DFT results

[AM05] Al6TeSe5 (space group C2/m, #12): density of states within about 0.4 eV of the Fermi energy = 0.397 states/eV per atom
[HSEsol] Co2GaGe (cobalt gallium germanide) (space group Fm-3m, #225), +3% isotropic strain within the (001) plane: computed band-gap energy = 0.0 eV
[DFT-PBEsol] Ca2MgAsSb (space group Cmc21, #36): computed band-gap energy = 1.0 eV
[HISS+SOC] Cu3Au-type TiIr3: computed band-gap energy = 0.0 eV